Calculated properties

At the PBEsol level, B3P2Sb (space group Imm2) (+3.6% uniaxial strain along [100], other dimensions held) shows an energy relative to the unstrained cell of 16.33 meV/atom and a uniaxial stress, positive in tension of 10.51 GPa. According to revTPSS, tantalum phosphide (space group I4₁md, No. 109) (under uniaxial strain of -2.4% in the [110] direction, other dimensions fixed) has an energy relative to the unstrained cell of 14.74 meV/atom and a uniaxial stress, positive in tension of -12.98 GPa. At the r²SCAN+D4 level, CsK₃Cl₄ (space group Cmmm, No. 65) (ε_biax = +4.5% in the (010) plane) shows an energy relative to the unstrained cell of 16.58 meV/atom and a mean in-plane stress, positive in tension of 1.522 GPa. According to PBEsol, Rb₂ZrCl₂Br₄ (space group C2/m, No. 12) (uniaxially strained by -1% along [010]) has an energy relative to the unstrained cell of 0.245 meV/atom and a uniaxial stress, positive in tension of -0.255 GPa. According to EAM (force field), Ti₃Ag (space group Pm3̄n, No. 223) (ε_biax = -2% in the (001) plane) has an energy relative to the unstrained cell of 10.34 meV/atom and a mean in-plane stress, positive in tension of -4.691 GPa. At the vdW-DF-cx level, ScInAl2N4 (space group P-4m2) (+1.6% biaxial strain in the (001) plane) shows an energy relative to the unstrained cell of 2.992 meV/atom and a mean in-plane stress, positive in tension of 2.276 GPa. At the PBEsol+D3(BJ) level, wurtzite magnesium telluride (space group P6₃mc, No. 186) (ε_biax = +3% in the (0001) plane) shows an energy relative to the unstrained cell of 10.18 meV/atom and a mean in-plane stress, positive in tension of 1.657 GPa. According to PBEsol, Sr₄HfPbO₈ (space group P2/m, No. 10) (+2.25% shear deformation between [001] and [010]) has an energy relative to the unstrained cell of 1.460 meV/atom and a shear stress of 1.386 GPa. At the Tersoff (force field) level, zinc-blende SiGe (uniaxially strained by -0.5% along [110]) shows an energy relative to the unstrained cell of 0.242 meV/atom and a uniaxial stress, positive in tension of -0.729 GPa. According to LDA, Li3NbO4 (space group I4/mmm) (-1.5% biaxial strain in the (110) plane) has an energy relative to the unstrained cell of 3.797 meV/atom and a mean in-plane stress, positive in tension of -4.169 GPa. At the LDA level, Mg2CdHgS2Se2 (space group Pmm2) (+3% biaxial strain in the (010) plane) shows an energy relative to the unstrained cell of 11.75 meV/atom and a mean in-plane stress, positive in tension of 2.608 GPa. At the r²SCAN-L level, GaAl3N4 (space group P-43m) (+1.5% biaxial strain in the (111) plane, other dimensions held) shows an energy relative to the unstrained cell of 7.132 meV/atom and a mean in-plane stress, positive in tension of 7.419 GPa.